Simulation summary

* monoclinic C12Cl8N4O2 in #12: r2SCAN+D3(BJ) hole effective mass (harmonic mean over directions) 1.984 m0
* monoclinic Rh6Cu3AlIn2 intermetallic in #12: DFT (PBEsol) average of the 12 shortest interatomic distances from the Rh site 2.742 Å
* tetragonal magnesium potassium tin sulfide MgK2SnS4 in #111: DFT (PBEsol) (remark: without LO-TO splitting) highest phonon wavenumber at q = 0 (without LO–TO splitting) 347 cm^-1
* Ga5N2As3 in R3m: AM05 (remark: doubtful: it includes the strain energy of another functional's geometry) formation energy from the elements -0.15 eV/atom